First-principles data

tetragonal BiNa (1 1 0) surface [P4/mmm, #123], 14.4 Å thick layer | r²SCAN (remark: doubtful) | surface energy: 0.29 J/m2
SnTiO4 [I41md], (110) surface, 7.1 Å film | PET-OMAD-S (machine-learned potential) | surface energy: 1.03 J/m2
orthorhombic As<sub>2</sub>Ga<sub>3</sub>Sb (1 0 0) surface [Imm2, #44], 8.3 Å thick layer | PBE+rVV10L (remark: doubtful: it includes the strain energy of another functional's geometry) | surface energy: 0.63 J/m2
anti-CdI2-type CTa<sub>2</sub> (11-20) surface, 7.7 Å thick layer | GGA-PBE (remark: doubtful: it includes the strain energy of another functional's geometry) | surface energy: 3.46 J/m2